DFT (r2SCAN) predicts that MnNi9Al2 [P4/mmm] has a mean atomic volume of 11.0 Å3/atom.
r2SCAN+rVV10 gives Na3Tl3SnI8 [R-3m] a mean atomic volume of 39.2 Å3/atom.
r2SCAN+rVV10 gives ordered Ba0.75Ca0.25Se [P4/mmm] a mean atomic volume of 33.8 Å3/atom.
DFT (r2SCAN) gives TiNi2Pd [P4/mmm] a mean atomic volume of 12.6 Å3/atom.
DFT (r2SCAN) gives CoRhSe4 [P2_1/c] a mean atomic volume of 17.9 Å3/atom.
DFT (r2SCAN) predicts that CaLa14Al [P4/mmm] has a mean atomic volume of 36.1 Å3/atom.
DFT (r2SCAN) predicts that LiRaYS3 [Cmcm] has a mean atomic volume of 24.6 Å3/atom.
DFT (r2SCAN) predicts that Sr5Pt2Au [I4/mcm] has a mean atomic volume of 31.3 Å3/atom.
DFT (r2SCAN) predicts that Pd4Au3 [C2/m] has a mean atomic volume of 16.4 Å3/atom.
DFT (r2SCAN) predicts that Ca3YHf2As6 [C2/m] has a mean atomic volume of 23.7 Å3/atom.
DFT (r2SCAN) gives Y3Cu2Zn [P-3m1] a mean atomic volume of 21.4 Å3/atom.
DFT (r2SCAN) gives La3Pd7Si4 [C2/m] a mean atomic volume of 18.6 Å3/atom.
r2SCAN+rVV10 predicts that C3S2Cl4 [P21/c] has a mean atomic volume of 21.7 Å3/atom.
DFT (r2SCAN) predicts that TlCd3(CO3)4 [R32] has a mean atomic volume of 12.3 Å3/atom.
DFT (r2SCAN) gives Ag6AtCl5 [C2/m] a mean atomic volume of 23.0 Å3/atom.
r2SCAN+U gives Ag2Ni2O5 [Fmmm] a mean atomic volume of 11.0 Å3/atom.